Relaxed structures from a DFT study of an O vacancy near the interface of HfO2 on Ge(001)

They can include metastable forms and reference structures, such as a clean host or a free molecule. Learned potentials proposed many of the starting structures, and made any amorphous part.

A periodic cell (Ge176H8Hf74O171, charge -1, net moment 1 μB), relaxed in HSE06:
429
Lattice="11.3521 11.3521 0 -11.3521 11.3521 0 -0.0988 -0.4446 27.7928" pbc="T T T"
Ge -0.184 3.11 0.194
Ge -8.645 11.495 0.408
Ge -0.333 20.254 0.398
Ge -3.173 5.546 0.54
Ge -5.478 7.986 0.479
Ge 5.895 7.986 0.509
Ge -0.279 8.807 0.452
Ge 0.399 13.82 0.481
Ge -3.161 16.905 0.52
Ge 2.7 11.417 0.603
Ge 3.261 5.022 0.747
Ge -2.587 11.335 0.669
Ge 8.744 11.489 0.68
Ge 5.131 14.64 0.691
Ge -6.249 14.65 0.69
Ge 3.33 16.408 0.663
Ge -1.512 7.038 1.694
Ge -4.274 9.819 1.716
Ge 7.102 9.866 1.705
Ge -1.529 18.448 1.655
Ge -10.055 10.048 1.84
Ge 1.351 4.024 1.89
Ge -7.179 12.754 1.892
Ge 4.217 12.758 1.942
Ge 1.481 15.477 1.936
Ge 4.216 18.31 1.944
Ge -1.19 1.638 1.952
Ge 4.234 6.923 1.965
Ge 1.315 9.924 1.958
Ge -4.397 15.498 2.041
Ge -1.25 12.768 2.051
Ge 6.955 15.501 2.072
Ge -0.059 17.008 3.13
Ge -0.018 5.627 3.164
Ge -2.864 8.439 3.242
Ge 8.483 8.468 3.24
Ge -5.706 11.268 3.173
Ge 5.676 11.256 3.217
Ge 2.739 19.861 3.182
Ge 2.791 8.44 3.272
Ge -2.844 14.13 3.341
Ge -0.025 0.019 3.402
Ge -8.599 14.059 3.408
Ge 2.791 14.065 3.449
Ge 8.504 14.12 3.358
Ge 5.66 5.632 3.479
Ge -5.714 5.653 3.463
Ge 0.018 11.281 3.503
Ge -7.135 9.876 4.644
Ge 1.363 18.394 4.616
Ge -1.447 4.275 4.699
Ge 1.358 7.014 4.672
Ge 4.235 9.874 4.679
Ge 9.893 9.875 4.704
Ge -4.277 12.638 4.671
Ge 7.082 12.654 4.702
Ge -1.432 15.618 4.689
Ge 4.199 4.152 4.771
Ge -4.263 7.088 4.776
Ge 7.1 7.092 4.77
Ge -1.48 9.826 4.756
Ge 4.218 15.53 4.8
Ge 1.398 1.342 4.87
Ge 1.417 12.696 4.899
Ge 2.777 5.608 6.122
Ge -0.027 8.413 6.138
Ge -5.727 8.491 6.14
Ge -2.889 11.268 6.146
Ge 8.48 11.272 6.147
Ge -5.683 14.079 6.117
Ge 5.674 14.085 6.142
Ge 2.767 16.989 6.107
Ge -0.033 19.784 6.094
Ge -0.05 2.827 6.167
Ge -2.845 5.654 6.175
Ge 5.641 8.482 6.158
Ge -8.499 11.256 6.186
Ge 2.867 11.252 6.214
Ge -0.046 14.177 6.175
Ge -2.84 17.004 6.162
Ge -4.273 4.184 7.546
Ge -7.159 7.039 7.533
Ge 4.197 7.024 7.533
Ge -9.958 9.819 7.542
Ge -4.274 15.526 7.525
Ge -1.465 1.365 7.558
Ge 1.394 4.221 7.588
Ge -1.427 7.04 7.615
Ge 1.389 9.823 7.561
Ge -4.291 9.877 7.584
Ge 7.076 9.881 7.582
Ge -7.07 12.688 7.59
Ge -1.476 12.711 7.554
Ge 4.282 12.7 7.608
Ge 1.4 15.586 7.578
Ge -1.414 18.398 7.587
Ge -0.029 -0.093 8.94
Ge -5.734 5.598 8.936
Ge 5.628 5.591 8.928
Ge -0.039 11.264 8.946
Ge -2.853 2.797 8.994
Ge 2.835 2.78 8.97
Ge -0.014 5.617 9.029
Ge -8.57 8.418 8.997
Ge 2.784 8.404 8.994
Ge -2.846 8.486 9.015
Ge 8.518 8.484 8.997
Ge -5.672 11.275 9.03
Ge 5.684 11.276 9.027
Ge -2.863 14.147 8.986
Ge 2.834 14.144 8.979
Ge -0.011 16.975 9.013
Ge 1.398 1.326 10.323
Ge -4.302 7.019 10.326
Ge 7.061 7.021 10.305
Ge 1.387 12.686 10.318
Ge -1.398 4.173 10.432
Ge 4.228 4.21 10.423
Ge -7.134 9.837 10.378
Ge 4.217 9.828 10.363
Ge -4.238 12.709 10.42
Ge 7.108 12.719 10.414
Ge -1.399 15.523 10.407
Ge 4.226 15.572 10.439
Ge 1.36 7.042 10.482
Ge -1.41 9.892 10.479
Ge 9.946 9.887 10.467
Ge 1.365 18.389 10.469
Ge -2.842 5.67 11.744
Ge 5.627 8.382 11.743
Ge 2.78 11.262 11.726
Ge -2.83 17.027 11.716
Ge 0.027 2.68 11.816
Ge -5.736 8.383 11.763
Ge -8.563 11.273 11.752
Ge 0.015 14.039 11.804
Ge -5.686 14.109 11.804
Ge 5.667 14.108 11.814
Ge 2.744 5.576 11.875
Ge -2.769 11.381 11.899
Ge 8.568 11.377 11.873
Ge 2.731 16.932 11.884
Ge -0.005 8.482 11.979
Ge -0.005 19.821 11.956
Ge -4.094 4.09 13.13
Ge -4.307 9.907 13.068
Ge 7.041 9.911 13.058
Ge 4.136 12.704 13.127
Ge -4.082 15.446 13.086
Ge -7.172 6.984 13.249
Ge 4.2 6.979 13.228
Ge -7.196 12.721 13.163
Ge 1.327 4.139 13.299
Ge -1.468 7.01 13.336
Ge -9.888 9.926 13.329
Ge 1.309 15.484 13.285
Ge -1.462 18.352 13.319
Ge -1.325 1.349 13.412
Ge 1.469 9.953 13.351
Ge -1.295 12.709 13.437
Ge -5.468 5.643 14.314
Ge -5.447 16.984 14.294
Ge -5.857 11.165 14.429
Ge 5.487 11.176 14.412
Ge -0.545 5.1 14.518
Ge 8.186 8.353 14.517
Ge -0.554 16.446 14.518
Ge -2.254 3.301 14.595
Ge -3.169 8.364 14.552
Ge -8.19 8.734 14.643
Ge 3.179 8.734 14.618
Ge 2.652 13.92 14.648
Ge -2.274 14.657 14.571
Ge 2.61 2.532 14.691
O -4.571 7.208 14.71
O 6.779 7.203 14.688
Ge 0.252 0.075 14.897
Ge 0.323 11.488 14.969
O -6.985 9.999 15.219
O 4.385 9.992 15.218
O 1.468 1.324 15.511
H 6.297 11.856 15.532
H -5.039 11.824 15.559
O 1.569 12.726 15.582
O 3.774 14.47 15.813
H -0.094 5.357 15.944
H -0.106 16.715 15.942
O -5.502 5.223 16.029
O -5.481 16.529 16
O -7.856 14.164 16.15
O 2.613 8.413 16.215
O -8.772 8.47 16.249
O 8.013 8.785 16.225
O -2.75 14.372 16.243
O -2.654 3.032 16.296
O -3.355 8.812 16.26
O 10.897 10.743 16.315
O 2.996 17.046 16.322
O 3.01 5.593 16.385
O -0.408 10.818 16.389
O -2.876 5.933 16.695
O -2.888 17.27 16.684
Hf 6.593 7.09 16.842
Hf -4.766 7.116 16.864
O 0.043 7.88 17.017
O 0.015 19.219 17.014
O 4.962 8.027 17.188
O -6.392 8.061 17.18
O -7.034 11.868 17.328
O 4.283 11.924 17.332
Hf 1.843 6.882 17.435
Hf 4.013 15.761 17.425
Hf 1.815 18.231 17.436
Hf -3.854 4.171 17.493
Hf -7.347 9.793 17.549
Hf 4.068 9.783 17.536
O -9.282 10.64 17.547
O 2.093 10.57 17.539
O 8.085 11.873 17.504
O -5.59 14.349 17.529
O 5.803 14.37 17.495
Hf -3.881 15.513 17.482
Hf 3.969 4.371 17.582
O -3.248 11.826 17.558
Hf -8.938 12.651 17.703
O 0.268 5.614 17.925
Hf 6.184 12.436 17.945
Hf 2.376 12.542 17.868
O 2.275 14.601 17.941
O 6.111 10.286 18.041
Hf -5.152 12.418 17.955
O 0.256 16.955 17.952
Hf 0.238 21.033 18.035
O 2.2 3.311 18.146
Hf 0.259 9.665 18.075
Hf 8.17 9.818 18.113
Hf -1.506 6.669 18.189
Hf -3.175 9.794 18.197
O -5.257 10.262 18.201
Hf -1.525 18.042 18.189
O -5.497 5.607 18.364
O -5.513 16.945 18.355
Hf -1.629 1.547 18.538
O -3.773 7.712 18.542
O 7.577 7.706 18.515
O 0.487 1.204 18.566
Hf -1.626 12.868 18.621
O 0.471 12.556 18.655
O -1.497 8.579 18.782
O 9.852 10.885 18.84
O -1.513 19.96 18.773
O 2.796 5.654 18.923
O 1.859 8.281 18.916
O 2.8 16.947 18.851
O 1.837 19.647 18.911
O -0.893 3.469 18.995
O -3.016 5.254 18.988
O -1.5 10.856 18.978
O -3.302 14.075 18.994
O 8.043 14.082 19.005
O -0.881 14.81 18.992
O -3.037 16.608 18.968
Hf 0.982 15.515 19.21
Hf 0.903 4.261 19.32
O 4.005 9.841 19.56
O -7.43 9.852 19.566
O -8.473 12.467 19.739
O -5.614 12.301 19.849
O 5.738 12.271 19.845
O 2.864 12.399 19.839
Hf -4.571 6.429 19.936
O -7.112 15.114 19.89
O 4.222 15.057 19.88
Hf -4.584 17.792 19.924
O 0.723 10.234 20.039
O 7.729 10.158 20.077
O 0.579 21.551 20.054
O -1.093 6.09 20.203
O -3.652 10.16 20.158
O -1.155 17.515 20.198
Hf -2.276 4.017 20.495
O -5.397 8.148 20.533
O 5.955 8.147 20.526
Hf -2.267 15.423 20.475
Hf 0.998 0.838 20.631
O -1.284 1.363 20.605
Hf -5.655 10.216 20.556
Hf 5.762 10.229 20.637
Hf 2.447 9.11 20.741
O -1.288 12.731 20.693
Hf -8.959 9.068 20.758
Hf 0.952 12.166 20.805
O 1.269 14.198 20.8
Hf 3.404 16.747 20.823
O 1.234 2.85 20.851
Hf 3.391 5.43 20.882
Hf -6.921 13.43 20.883
Hf 4.435 13.4 20.914
O 1.25 16.736 20.945
O 1.253 5.412 21.049
Hf 9.547 10.416 20.951
Hf -1.875 10.406 21.078
O -3.508 5.42 21.339
O -3.518 16.811 21.335
O 3.336 18.677 21.323
O 3.348 7.351 21.356
O -5.985 5.767 21.454
O 5.359 5.777 21.494
O -1.845 8.568 21.938
O -0.895 15.298 21.945
Hf -0.361 18.099 21.938
O -1.805 19.954 21.904
O -0.892 3.878 21.974
Hf -0.331 6.686 21.965
O -7.189 9.518 22.037
O 4.181 9.555 22.039
O -9.341 10.825 21.979
O -3.268 3.012 22.097
O 0.899 8.287 22.123
O 2.024 10.814 22.056
O -3.284 14.41 22.052
O -5.916 11.64 22.216
O 5.438 11.678 22.232
O 0.893 19.693 22.165
O 8.356 11.488 22.29
Hf -6.195 7.728 22.405
Hf 5.161 7.768 22.415
O -0.423 11.14 22.366
O 10.898 11.243 22.363
O -2.998 11.52 22.417
O -8.135 13.095 22.444
O 3.225 13.087 22.5
O -5.986 14.472 22.487
O 5.337 14.488 22.481
O 3.062 15.74 22.532
O 3.037 4.379 22.572
Hf 1.038 15.243 22.585
Hf 1.024 3.812 22.68
O 6.744 9.269 22.678
Hf -1.64 1.827 22.776
Hf -4.591 4.483 22.754
O -4.596 9.173 22.779
Hf -1.713 13.251 22.783
Hf -4.59 15.876 22.766
Hf -7.71 11.215 23.253
Hf 3.674 11.215 23.34
O 0.37 13.375 23.315
O -1.788 6.405 23.384
O -4.591 6.655 23.387
O 6.785 6.75 23.367
O -1.785 17.816 23.367
O 0.363 2.039 23.491
Hf 0.638 9.818 23.471
O 0.692 17.084 23.478
Hf 0.571 21.261 23.472
O 0.666 5.656 23.558
Hf 8.385 8.22 23.625
Hf -2.957 8.159 23.678
Hf 6.852 11.207 23.741
Hf -4.574 11.108 23.772
Hf 3.868 14.531 23.977
Hf -7.444 14.56 23.954
O -6.754 7.471 24.33
O 4.619 7.485 24.343
O 2.475 9.833 24.314
O -8.959 9.957 24.362
O -1.812 14.74 24.441
O -1.043 20.459 24.449
O -0.995 9.018 24.462
O 8.997 12.285 24.549
O -1.773 3.32 24.554
O -6.365 10.406 24.607
O 5.029 10.419 24.63
O 1.86 15.024 24.639
O -3.957 4.475 24.701
O 4.931 4.736 24.723
O -1.944 12.32 24.65
O 6.509 13.024 24.727
O -3.955 15.962 24.698
O 1.924 3.627 24.763
O -8.129 12.714 24.842
O -4.528 12.924 24.789
O 4.899 16.06 24.779
O -3.342 9.877 24.902
O 7.93 9.851 24.884
O 3.079 12.734 24.927
O 0.173 -0.049 25.147
Hf -1.963 5.329 25.089
O 0.34 11.165 25.131
Hf -1.992 16.74 25.064
Hf 1.108 13.059 25.202
Hf -5.281 6.286 25.3
Hf 6.115 6.325 25.294
Hf 1.343 1.634 25.376
Hf 1.465 17.082 25.414
Hf 1.487 5.708 25.477
O -3.225 6.945 25.47
O -3.21 18.37 25.462
Hf -7.683 8.868 25.551
Hf 3.701 8.86 25.586
Hf -1.589 10.593 25.601
Hf 9.639 10.665 25.598
Hf 8.065 13.83 25.595
O 2.167 18.891 25.645
O 2.192 7.516 25.684
Hf -3.003 13.713 25.707
O -0.334 17.07 26.123
O -0.33 5.655 26.182
O -6.107 7.802 26.626
O -0.199 13.766 26.641
O 5.256 7.821 26.663
O -2.802 4.142 26.928
H 0.306 7.993 26.938
O -2.725 15.479 26.947
O 2.611 16.321 26.891
H 0.167 19.4 26.855
O 2.63 5.004 26.958
O -2.806 11.909 27.002
O 8.415 11.986 26.964
H -5.875 13.849 27.059
H 5.504 13.805 27.066
O -9.557 12.267 27.226
O -7.876 9.854 27.284
O 3.377 9.945 27.253
O -4.661 6.072 27.63
O -1.48 9.746 27.598
O 9.791 9.834 27.58
O 1.561 12.233 27.598
O -4.638 17.434 27.618

A periodic cell (Ge176H8Hf74O171, charge -2), relaxed in HSE06:
429
Lattice="11.3521 11.3521 0 -11.3521 11.3521 0 -0.0988 -0.4446 27.7928" pbc="T T T"
Ge -0.353 3.362 0.164
Ge -8.616 11.454 0.41
Ge -0.338 20.27 0.397
Ge -3.122 5.506 0.533
Ge -5.449 7.962 0.474
Ge 5.884 7.995 0.509
Ge -0.28 8.803 0.453
Ge 0.397 13.829 0.498
Ge -3.17 16.912 0.522
Ge 2.699 11.42 0.603
Ge 3.244 5.015 0.748
Ge -2.589 11.331 0.67
Ge 8.757 11.531 0.689
Ge -6.252 14.649 0.681
Ge 5.139 14.643 0.702
Ge 3.337 16.409 0.694
Ge -1.493 7.01 1.682
Ge -4.265 9.806 1.719
Ge 7.11 9.88 1.693
Ge -1.534 18.457 1.652
Ge 1.326 3.978 1.844
Ge -10.055 10.048 1.847
Ge -1.136 1.727 1.88
Ge -7.171 12.748 1.889
Ge 4.222 12.756 1.945
Ge 4.226 6.919 1.962
Ge 1.316 9.923 1.958
Ge -4.405 15.5 2.04
Ge 1.485 15.477 1.958
Ge 4.236 18.315 1.952
Ge -1.251 12.764 2.055
Ge 6.978 15.493 2.071
Ge 0.012 5.607 3.144
Ge -0.063 17.014 3.131
Ge -2.839 8.428 3.235
Ge 8.479 8.478 3.237
Ge -5.698 11.264 3.171
Ge 5.681 11.253 3.22
Ge 2.742 19.859 3.181
Ge 2.791 8.438 3.278
Ge -2.846 14.133 3.339
Ge 8.525 14.098 3.341
Ge -0.05 0.046 3.365
Ge 2.754 2.711 3.391
Ge -5.694 5.648 3.46
Ge 5.656 5.634 3.479
Ge 0.02 11.279 3.507
Ge 2.798 14.06 3.458
Ge -7.134 9.877 4.642
Ge 1.365 18.395 4.617
Ge -1.443 4.275 4.675
Ge 1.353 7.014 4.675
Ge 4.236 9.875 4.678
Ge 9.901 9.886 4.692
Ge -4.274 12.639 4.672
Ge 7.088 12.655 4.699
Ge -1.434 15.62 4.689
Ge 1.394 1.336 4.846
Ge 4.196 4.151 4.769
Ge -4.25 7.089 4.772
Ge 7.101 7.094 4.765
Ge -1.476 9.825 4.762
Ge 4.23 15.53 4.801
Ge 1.419 12.694 4.904
Ge -0.048 2.827 6.149
Ge 2.782 5.617 6.123
Ge -0.017 8.419 6.145
Ge -5.722 8.49 6.132
Ge -2.882 11.274 6.148
Ge 8.481 11.269 6.143
Ge -5.681 14.083 6.116
Ge 5.681 14.081 6.143
Ge 2.77 16.987 6.104
Ge -0.036 19.787 6.09
Ge -2.833 5.65 6.166
Ge 5.642 8.482 6.156
Ge -8.506 11.259 6.176
Ge 2.871 11.251 6.217
Ge -0.046 14.179 6.175
Ge -2.841 17.007 6.162
Ge -1.461 1.366 7.549
Ge -4.266 4.185 7.541
Ge -7.157 7.04 7.528
Ge 4.201 7.028 7.537
Ge -9.958 9.818 7.537
Ge -4.27 15.527 7.527
Ge 1.397 4.218 7.574
Ge -1.422 7.041 7.61
Ge 1.391 9.83 7.569
Ge -4.291 9.88 7.577
Ge 7.081 9.879 7.58
Ge -7.075 12.689 7.58
Ge -1.473 12.718 7.561
Ge 4.284 12.702 7.608
Ge 1.401 15.588 7.577
Ge -1.41 18.396 7.586
Ge -0.029 -0.093 8.935
Ge -5.731 5.599 8.929
Ge 5.631 5.593 8.93
Ge -2.85 2.795 8.991
Ge 2.836 2.781 8.964
Ge -0.006 5.614 9.017
Ge -8.57 8.416 8.994
Ge 2.789 8.412 9.001
Ge -2.843 8.489 9.003
Ge 8.521 8.481 8.997
Ge -5.678 11.277 9.019
Ge -0.034 11.271 8.954
Ge 5.686 11.274 9.025
Ge 2.833 14.144 8.977
Ge -2.857 14.154 8.995
Ge -0.011 16.973 9.016
Ge 1.399 1.325 10.317
Ge -4.3 7.026 10.314
Ge 7.065 7.02 10.308
Ge 1.391 12.694 10.328
Ge -1.389 4.173 10.422
Ge 4.226 4.211 10.421
Ge -7.136 9.838 10.373
Ge 4.22 9.839 10.377
Ge -4.248 12.712 10.408
Ge 7.109 12.715 10.412
Ge -1.39 15.524 10.423
Ge 4.224 15.574 10.432
Ge 1.362 7.036 10.473
Ge -1.414 9.892 10.473
Ge 9.949 9.886 10.464
Ge 1.365 18.388 10.471
Ge -2.831 5.681 11.722
Ge 5.63 8.383 11.746
Ge -8.565 11.272 11.749
Ge 2.784 11.279 11.748
Ge -2.828 17.03 11.723
Ge 0.03 2.679 11.811
Ge -5.734 8.385 11.755
Ge 0.024 14.037 11.826
Ge -5.69 14.11 11.803
Ge 5.663 14.112 11.806
Ge 2.745 5.577 11.875
Ge -2.788 11.38 11.879
Ge 8.572 11.375 11.871
Ge 2.737 16.932 11.886
Ge -0.005 8.475 11.962
Ge -0.004 19.821 11.959
Ge -4.084 4.097 13.092
Ge -4.314 9.911 13.064
Ge 7.046 9.909 13.06
Ge -4.087 15.448 13.087
Ge -7.161 6.985 13.243
Ge 4.2 6.982 13.23
Ge -7.2 12.721 13.162
Ge 4.148 12.723 13.162
Ge 1.326 4.138 13.297
Ge -1.467 7.012 13.329
Ge -9.887 9.926 13.332
Ge 1.46 9.939 13.339
Ge 1.319 15.495 13.312
Ge -1.462 18.354 13.327
Ge -1.321 1.347 13.408
Ge -1.327 12.699 13.419
Ge -5.445 5.643 14.295
Ge -5.448 16.987 14.297
Ge -5.862 11.168 14.43
Ge 5.497 11.172 14.423
Ge -0.551 5.097 14.511
Ge -3.167 8.371 14.543
Ge 8.186 8.354 14.529
Ge -0.56 16.445 14.529
Ge -2.266 3.303 14.567
Ge -8.187 8.733 14.641
Ge 3.181 8.742 14.617
Ge -2.28 14.652 14.569
Ge 2.607 2.531 14.691
O -4.571 7.214 14.694
O 6.78 7.204 14.696
Ge 2.606 13.887 14.696
Ge 0.252 0.074 14.902
Ge 0.25 11.436 14.929
O -6.992 10.005 15.223
O 4.381 9.998 15.217
O 1.467 1.324 15.515
H 6.314 11.838 15.547
O 1.465 12.69 15.531
H -5.044 11.826 15.559
H -0.103 5.349 15.938
O -5.477 5.192 16
O -5.478 16.531 16.002
H -0.12 16.705 15.957
O -7.855 14.165 16.145
O 3.523 14.19 16.126
O 2.613 8.423 16.212
O -3.367 8.811 16.248
O 8.008 8.785 16.237
O -2.749 14.37 16.243
O 2.589 19.786 16.242
O -2.709 3.033 16.254
O 10.899 10.745 16.323
O 3.022 5.594 16.378
O -0.462 10.766 16.357
O 2.999 16.963 16.383
O -2.876 5.936 16.677
O -2.886 17.268 16.691
Hf -4.771 7.106 16.846
Hf 6.585 7.091 16.85
O 0.062 7.874 17.005
O 0.02 19.226 17.019
O 4.966 8.046 17.186
O -6.386 8.066 17.167
O -7.03 11.877 17.343
O 4.308 11.884 17.346
Hf 1.853 6.879 17.425
Hf 1.819 18.227 17.445
Hf -3.879 4.168 17.471
O -9.273 10.628 17.541
O 2.083 10.626 17.506
O -3.249 11.82 17.539
O 8.092 11.853 17.506
O -5.597 14.353 17.521
O 5.769 14.363 17.511
Hf -3.885 15.512 17.481
Hf 3.968 4.363 17.581
Hf -7.33 9.799 17.56
Hf 4.032 9.786 17.56
Hf 3.959 15.716 17.567
Hf -8.937 12.643 17.713
Hf 2.406 12.627 17.742
O 0.274 5.61 17.912
O 0.247 16.963 17.934
Hf 0.267 9.673 18.047
Hf -5.14 12.429 17.973
Hf 6.198 12.428 17.957
Hf 0.245 21.03 18.046
O 2.197 3.305 18.143
Hf 8.171 9.805 18.132
O 6.113 10.275 18.116
O 2.181 14.653 18.115
Hf -1.504 6.662 18.167
Hf -3.176 9.79 18.183
O -5.26 10.27 18.195
Hf -1.531 18.036 18.197
O -5.513 5.606 18.35
O -5.518 16.947 18.357
Hf -1.623 1.531 18.549
O -3.787 7.711 18.527
O 7.585 7.693 18.523
O 0.489 1.19 18.572
O 0.472 12.532 18.598
Hf -1.627 12.859 18.596
O -1.502 8.575 18.732
O -1.506 19.946 18.795
O 2.794 5.648 18.918
O 1.913 8.307 18.875
O 9.857 10.871 18.85
O 2.786 16.995 18.91
O 1.829 19.645 18.921
O -0.894 3.462 18.978
O -3.028 5.249 18.962
O -1.504 10.851 18.967
O -3.333 14.052 18.974
O 8.038 14.072 18.975
O -0.913 14.801 18.994
O -3.042 16.592 18.98
Hf 0.9 4.262 19.314
Hf 0.889 15.59 19.307
O -7.428 9.848 19.576
O 3.988 9.87 19.575
O -8.477 12.46 19.747
O 2.867 12.449 19.766
Hf -4.582 6.437 19.918
O -5.615 12.298 19.863
O 5.748 12.291 19.854
O -7.113 15.107 19.889
O 4.229 15.085 19.864
Hf -4.588 17.781 19.933
O 0.71 10.204 20.017
O 7.742 10.144 20.095
O -3.653 10.162 20.148
O 0.588 21.552 20.066
O -1.095 6.096 20.181
O -1.122 17.47 20.198
Hf -2.278 4.023 20.472
O 5.949 8.141 20.518
O -5.408 8.15 20.526
Hf -2.295 15.385 20.49
O -1.281 1.362 20.605
Hf -5.652 10.221 20.576
Hf 5.765 10.227 20.618
Hf 1 0.84 20.652
Hf 2.444 9.104 20.741
Hf 0.983 12.17 20.693
O -1.312 12.736 20.66
O 1.227 2.854 20.844
Hf -8.96 9.074 20.775
O 1.245 14.2 20.839
Hf 3.389 5.424 20.88
Hf -6.924 13.428 20.897
Hf 4.422 13.407 20.898
Hf 3.396 16.756 20.864
O 1.249 5.421 21.036
Hf 9.555 10.404 20.964
O 1.244 16.768 21.023
Hf -1.879 10.433 21.068
O -3.504 5.439 21.311
O -3.521 16.797 21.344
O -5.989 5.774 21.448
O 3.344 7.346 21.35
O 3.329 18.683 21.353
O 5.357 5.773 21.493
O -1.844 8.593 21.923
O -0.9 15.264 21.941
O -1.807 19.939 21.908
O -0.899 3.894 21.954
Hf -0.332 6.69 21.951
O -7.195 9.528 22.049
O 4.178 9.547 22.035
O -9.346 10.824 22.001
O 2.026 10.825 22.009
Hf -0.361 18.093 21.958
O -3.276 3.018 22.054
O 0.891 8.298 22.118
O -3.297 14.393 22.067
O -5.929 11.653 22.232
O 5.434 11.673 22.216
O 0.887 19.693 22.187
O -0.42 11.195 22.35
O 8.354 11.485 22.282
Hf -6.194 7.741 22.409
Hf 5.16 7.768 22.413
O 10.896 11.242 22.371
O -3.005 11.524 22.413
O -8.154 13.098 22.442
O 3.23 13.086 22.489
O -5.999 14.475 22.494
O 5.329 14.503 22.46
O 3.024 4.379 22.563
Hf 1.033 15.229 22.637
O 3.053 15.727 22.555
Hf 1.012 3.814 22.678
Hf -4.591 4.493 22.712
O 6.743 9.263 22.676
Hf -1.651 1.834 22.774
O -4.604 9.194 22.756
Hf -1.693 13.241 22.787
Hf -4.598 15.87 22.781
Hf -7.722 11.229 23.283
Hf 3.669 11.215 23.32
O -1.797 6.418 23.357
O -4.595 6.669 23.369
O 6.779 6.746 23.37
Hf 0.625 9.849 23.447
O 0.351 13.403 23.407
O -1.796 17.809 23.373
O 0.343 2.053 23.492
O 0.653 5.661 23.546
O 0.656 17.06 23.521
Hf 0.568 21.269 23.496
Hf 8.379 8.215 23.633
Hf -2.961 8.17 23.658
Hf 6.845 11.202 23.731
Hf -4.578 11.122 23.778
Hf 3.887 14.517 23.992
Hf -7.467 14.564 23.963
O -6.753 7.466 24.33
O 4.611 7.488 24.338
O 2.458 9.844 24.291
O -1.002 9.036 24.438
O -8.962 9.962 24.391
O -1.83 14.742 24.445
O -1.816 3.315 24.509
O 8.958 12.281 24.533
O -1.053 20.465 24.457
O -3.982 4.487 24.645
O -6.365 10.407 24.617
O 5.02 10.415 24.615
O -1.974 12.315 24.65
O 4.921 4.741 24.722
O 6.467 13.033 24.7
O 1.889 15.023 24.679
O -3.966 15.961 24.712
O 1.915 3.646 24.76
O -8.144 12.74 24.844
O -4.552 12.931 24.797
O 4.875 16.053 24.821
O 7.916 9.849 24.883
O -3.352 9.873 24.896
O 3.097 12.724 24.923
O 0.146 -0.031 25.148
Hf -1.981 5.328 25.061
O 0.329 11.171 25.135
Hf -1.995 16.737 25.076
Hf -5.277 6.276 25.293
Hf 6.102 6.327 25.299
Hf 1.13 13.053 25.25
Hf 1.309 1.645 25.434
O -3.224 6.948 25.447
Hf 1.459 17.074 25.45
Hf 1.473 5.708 25.474
O -3.218 18.37 25.464
Hf -7.675 8.855 25.562
Hf 3.684 8.864 25.572
Hf -1.598 10.594 25.6
Hf 9.617 10.676 25.605
Hf 8.03 13.829 25.569
O 2.171 18.881 25.647
O 2.178 7.521 25.659
Hf -3.021 13.719 25.708
O -0.348 17.073 26.149
O -0.354 5.648 26.16
O -6.092 7.78 26.622
O 5.235 7.823 26.663
O -0.202 13.778 26.659
O -2.871 4.16 26.844
H 0.314 8.005 26.937
O 8.383 11.99 26.95
O 2.582 16.333 26.941
H 0.15 19.411 26.851
O 2.624 5.038 26.962
O -2.813 11.908 27.005
O -2.733 15.48 26.952
H -5.854 13.843 27.058
H 5.494 13.808 27.071
O 3.357 9.954 27.234
O -9.503 12.179 27.18
O -7.829 9.794 27.323
O -4.629 6.059 27.633
O -1.481 9.745 27.594
O 9.785 9.849 27.581
O 1.565 12.247 27.598
O -4.648 17.441 27.615
